Calculated properties

ZnTe (F-43m), Al on Zn's site next to a vacancy of Te, charge +1, Cs symmetry / RPBE at r²SCAN's lattice (remark: the structure may be metastable in r2SCAN) / defect bond length d_Al-Zn from a single-k-point calculation in the 64-site supercell: 2.673 angstrom